DFT results

| crystal | symmetry | functional | remark | mixing energy relative to LuAg5 and LuLi5 in the C2/m structure [meV/atom] |
|---|---|---|---|---|
| Ag3Li2Lu | P-3m1, no. 164 | hybrid DFT (HSE06) | doubtful: the cell and its end members may not have kept one structure | -143.0 |